First-principles data

Formula  Space group  Theory  Remark  Enthalpy of formation [eV/atom]  measured
Ti4SnSe10  P-3m1, #164  DFT-LDA  doubtful: it includes the strain energy of another functional's geometry  -0.99  -
Ba2In6Cd  P-3m1, #164  HSE06 hybrid DFT  -  -0.41  -
D019 V3Sn  P63/mmc, #194  DFT-LDA  -  -0.05  V3Sn (cubic, Pm-3n): formation enthalpy = -66.9 kJ/mol (298 K)
In2GaB2N5  Cm  PET-MAD-S 1.6 (machine-learned potential)  -  -0.29  -
Hf4Ir  Ibam  vdW-DF-cx  doubtful: it includes the strain energy of another functional's geometry  -0.28  -
Sc2FeAl4Sn2  I4/mmm  AM05  -  -0.47  -
Hf3Nb2Pt  Cmmm  SevenNet-l3i5 (machine-learned potential)  -  -0.34  -
In2Ga5P7  R3m, #160  r2SCAN meta-GGA  -  -0.45  -
VB2  R-3m, #166  PET-OMat-S (machine-learned potential)  -  -0.61  VB2 (P6/mmm): formation enthalpy = -203.76 kJ/mol (298 K)
grumiplucite (HgBi2S4)  -  optB88-vdW  doubtful: it includes the strain energy of another functional's geometry  -0.52  -
Sr2IrGe  R3m, #160  TM  -  -0.42  -
Pd3Mg  I4/mmm, #139  DFT-LDA  doubtful: it includes the strain energy of another functional's geometry  -0.44  -
V3Pt  Pm-3m  PET-OMAD-S (machine-learned potential)  -  -0.24  -
Sc5NbRu8In2  P2/m, #10  DFT (PBEsol)  -  -0.41  -
SrZnSi  Pnma, #62  DFT-LDA  doubtful: it includes the strain energy of another functional's geometry  -0.43  -
TaTiSe4  P-3m1, #164  DFT-LDA  doubtful: it includes the strain energy of another functional's geometry  -0.98  -